crystal & space group & theory & volume [Å^3/atom] \\
\hline
orthorhombic DyNiAl2 & Cmcm, orthorhombic & DFT-r2SCAN & 17.6 \\